- Na5Mn4O10 (P1, triclinic): r2SCAN+U density 4.12 g/cm³, energy above competing phases 46 meV/atom
- Rb2Na9LiO6 (P-4m2): DFT (r2SCAN) density 3.01 g/cm³, energy above competing phases 35 meV/atom, cohesive energy 2.98 eV/atom
- RhGe3AsP2 (Cm, monoclinic): DFT (r2SCAN) density 5.88 g/cm³, energy above competing phases 26 meV/atom, cohesive energy 4.14 eV/atom
- La(NH2)Te (Pnma): r2SCAN+rVV10 density 4.96 g/cm³, energy above competing phases -7 meV/atom, cohesive energy 4.33 eV/atom
- Na2Cu2ZrS4 (C2/m, monoclinic): DFT (r2SCAN) density 3.91 g/cm³, energy above competing phases -2 meV/atom, cohesive energy 4.27 eV/atom
- LiFePd2 (Fm-3m): DFT (r2SCAN) density 8.51 g/cm³, energy above competing phases 5 meV/atom, cohesive energy 3.89 eV/atom, states at Fermi level 0.60 per eV per atom
- CsKPdAs2 (Cmcm): DFT (r2SCAN) density 4.67 g/cm³, energy above competing phases -20 meV/atom, cohesive energy 2.93 eV/atom
- PrIrSi3 (I4mm, tetragonal): DFT (PBE) density 7.67 g/cm³, states at Fermi level 0.31 per eV per atom
- Tl2MnPdF6 (P4/mmm): r2SCAN+U density 7.29 g/cm³, energy above competing phases 22 meV/atom
- LiH5TeO6 (P1): DFT (r2SCAN) density 3.64 g/cm³, energy above competing phases 15 meV/atom, cohesive energy 3.70 eV/atom
- RbSn2F5 (P2_1/m, monoclinic): r2SCAN+rVV10 density 4.68 g/cm³, energy above competing phases 37 meV/atom, cohesive energy 4.12 eV/atom
- La2YScO6 (P21/c): DFT (PBE) density 5.81 g/cm³, energy above competing phases 30 meV/atom, cohesive energy 7.03 eV/atom